Computed values

PBEsol run on Ga₃Pt in Pm-3n, with the lattice vectors of Ti₃Pt finished: mean distance to the nearest neighbour = 2.564 Å, mean distance from the Ga site to its 14 nearest neighbours = 2.895 Å